Computed values

| crystal | symmetry | system | functional | remark | result | lab value |
|---|---|---|---|---|---|---|
| diamond cubic Si | Fd-3m | (001) surface, 20.5 Å film, hydrogen-capped | HSE06@PBE | - | ionization energy 5.2 eV | - |
| CoAg | P-6m2, #187 | (11-20) facet, slab thickness = 5.4 Å | PBE | - | work function 4.3 eV | - |
| rutile zinc fluoride | - | (001) facet, slab thickness = 4.7 Å | PBEsol | - | calculated band gap 3.8 eV | bulk ZnF2 (P42/mnm): band gap = 7.0 eV |
| MgGaAlO4 | Imma, #74 | Sb_{Mg} defect, 1-in-4 replacement | PBEsol | doubtful: it includes the strain energy of another functional's geometry | substitution energy 7.0 eV | - |
| BVS4 | I-4, #82 | (100) facet, slab thickness = 5.0 Å | PBEsol | - | electron affinity 5.5 eV | - |
| bismuth phosphate | Cmcm, #63 | (001) facet, slab thickness = 14.4 Å | PBEsol | - | ionization energy 7.3 eV | - |
| CaMnSi | P4/nmm, #129 | Al_{Si} defect, 12.5% Al doping | PBEsol | - | lattice constant a 3.930 Å; lattice constant c 7.544 Å; mean distance from the doped site to its 4 nearest neighbours 2.469 Å; change in volume per atom 1.431 % | - |
| ordered Zr0.5Ti0.5Si | - | thin (010)-oriented layer, ≈14-Å-thick layer, indices in the ordered crystal's lattice basis | PBEsol | - | work function 2.7 eV | - |
| orthorhombic perovskite sodium zinc fluoride | - | (001) facet, slab thickness = 10.8 Å | HSE06@PBE | - | calculated band gap 6.2 eV | - |
| Nb3WSi8 | Immm, #71 | (010) facet, slab thickness = 12.2 Å | MACE-MPA-0 (machine-learned potential) | - | surface energy 2.0 J/m2 | - |
| Ru2CoSn | Fm-3m, #225 | Sn_{Co}[0] defect, 32 atoms per supercell, pure elements as reference | PBEsol | - | formation energy -0.8 eV | - |
| Ir2SbAsS2 | P21, #4 | (001) facet, slab thickness = 11.8 Å | LDA | - | electron affinity 4.8 eV | - |
| GeSi11 | Cm, #8 | V_{Si}[0] defect (site 9 of 11), 36-site supercell, μ_Si at the Si-rich limit | MACE-MPA-0 (machine-learned potential) | - | formation energy 2.7 eV | - |
| PtAuBiSn | P3m1 | - | AM05 | - | volume 23 Å³/atom | - |
| IrCoAl2 | Fm-3m, #225 | (110) facet, slab thickness = 4.1 Å | PBEsol | - | density of states within about 0.2 eV of the Fermi level 1.181 states/eV per atom | - |
| ordered ZnSe0.5Te0.5 | P3m1, #156 | - | PBE+D3 | - | calculated band gap 0.5 eV | ZnSe0.5Te0.5 (alloy, F-43m): band gap = 2.12 eV |